Computed values

| Formula | Symmetry | Case | Theory | Result |
|---|---|---|---|---|
| LuScNi2Al4 | Amm2 | 1 + 1 superlattice | MS0 | electronic density of states near the Fermi level (within about 0.4 eV) 0.421 states/eV per atom |
| sodium nickel copper arsenide Na2NiCuAs2 | P-6m2 | - | SevenNet-l3i5 (machine-learned potential) | volume 19.9 Å^3/atom |
| GaAlIr2Fe2Ti2 | P-4m2 | (2+2) SL | DFT-PBEsol | formation energy -0.75 eV/atom |
| intermetallic HfNbCr4 | F-43m | - | DFT-PBEsol | bulk modulus K 226 GPa |
| intermetallic ZrTiAl6 | I4mm | (1+1) SL | DFT-r2SCAN | volume 16.4 Å^3/atom |
| GePoTe | P21/m | - | DFT-HSE06 | electronic density of states near the Fermi level (within about 0.4 eV) 0.305 states/eV per atom |
| Ir3SiGe | P2/m | (1+1) SL | rSCAN | electronic density of states near the Fermi level (within about 0.4 eV) 0.223 states/eV per atom |
| SrAsH | R3m | - | DFT-PBEsol | volume 21.4 Å^3/atom |